First-principles data

DFT-PBE run on In₂AsSb (P-4m2), at 3 GPa (remark: without LO-TO splitting) finished: ω_max(Γ) = 205 cm⁻¹
optB86b-vdW run on rock-salt SnP (Fm-3m) finished: density of electronic states g(E) within roughly 0.2 eV on either side of the Fermi level = 0.340 states/eV per atom, average Fermi velocity = 13.23 10⁵ m/s
DFT-PBEsol run on La5Ge3 (P63/mcm) finished: density of electronic states g(E) within roughly 0.4 eV on either side of the Fermi level = 1.034 states/eV per atom
DFT-HSE06 run on BiSb3Se3Te3 (R3m), +1.6% biaxial strain in the (001) plane (remark: doubtful: the step to a band edge, which was taken from another method's bands, may not hold here) finished: calculated smallest direct gap = 0.214 eV
DFT-PBEsol run on wurtzite GaP finished: total energy with respect to the R-3m structure = -119.7 meV atom⁻¹
DFT-PBEsol run on ZnCd₃S₄ (P-43m) finished: volume per atom = 23.3 Å³/atom
DFT-PBEsol run on Mg₁₄CuCoO₁₆ (P4/mmm), -1.5% biaxial strain in the (001) plane (remark: doubtful) finished: density of electronic states g(E) within roughly 0.4 eV on either side of the Fermi level = 0.215 states/eV per atom, spin polarization around the Fermi energy = -50.03 %
r²SCAN+D3(BJ) run on In₄Se₃S (P3m1) (remark: without LO-TO splitting) finished: ω_max(Γ) = 269 cm⁻¹
DFT (LDA) run on CoNbAl₆ (C2/m) finished: crystal density = 4.554 g cm⁻³, average distance from each atom to its closest neighbor = 2.608 Å, lattice parameter a = 8.939 Å, unit cell dimension b = 3.775 Å, c = 7.434 Å, angle between the a and c axes of the conventional cell = 114.2 °
DFT-PBEsol run on MgCd₂SeTe₂ (P3m1), -2.4% uniaxial strain along [1-100] (remark: doubtful) finished: min. Se–1NN distance = 2.633 Å
BLYP run on HfZr2TiN4 (Cmme) finished: heat of formation = -1.89 eV per atom
DFT-PBE run on Sn₄S₅Te₂Se, two-dimensional crystal (remark: doubtful) finished: WF = 5.07 eV
PET-OMat-S (machine-learned potential) run on MoReCo₂P₂ (Pmn2₁) finished: bulk modulus = 252 GPa
DFT-r2SCAN run on TiPt3Si4 (Pm), -1.5% biaxial strain in the (001) plane (remark: doubtful: the average over energy may be far from the value at the Fermi level itself, and can even change the other way) finished: density of electronic states g(E) within roughly 0.2 eV on either side of the Fermi level = 0.501 states/eV per atom
DFT-PBE run on CoNiAl2 (Pm) finished: volume per atom = 11.9 Å³/atom
DFT-r2SCAN run on Mo5Si3 (P63/mcm), -2% uniaxial strain along [0001] finished: density of electronic states g(E) within roughly 0.4 eV on either side of the Fermi level = 0.753 states/eV per atom, energy relative to the unstrained structure = 6.792 meV atom⁻¹, axial stress under uniaxial loading (tensile positive) = -7.351 GPa
DFT-PBE run on SnSi₇C₈ (P3m1), -3% uniaxial strain along [11-20] finished: volume per atom = 10.9 Å³/atom
MACE-MPA-0 (machine-learned potential) run on SrSi2 (P-3m1) finished: Voigt–Reuss–Hill shear modulus = 35.89 GPa, Young's modulus (Voigt–Reuss–Hill average) = 91.01 GPa, elastic constant C11 = 118.5 GPa, elastic constant C12 = 42.20 GPa, elastic constant C13 = 45.35 GPa, elastic constant C33 = 89.63 GPa
DFT-PBE run on Mg₃Zn₂O₅ (R-3m), at 8 GPa finished: hole effective mass mh* harmonically averaged over directions = 1.180 m_0
DFT (LDA) run on W (Fm-3m) finished: density of electronic states g(E) within roughly 0.2 eV on either side of the Fermi level = 1.207 states/eV per atom, average Fermi velocity = 5.195 10⁵ m/s
DFT-PBE run on In2AlGaSe6 (R3) (remark: doubtful) finished: density of electronic states g(E) within roughly 0.2 eV on either side of the Fermi level = 0.015 states/eV per atom
DFT (LDA) run on AgCu5Cl6 (P3m1), +0.75% uniaxial strain along [11-20] finished: volume per atom = 18.6 Å³/atom
DFT-PBE run on HfNb₃S₈ (I-42m) (remark: doubtful) finished: density of electronic states g(E) within roughly 0.4 eV on either side of the Fermi level = 0.749 states/eV per atom
rSCAN run on AuZnAl (F-43m) finished: volume per atom = 18.2 Å³/atom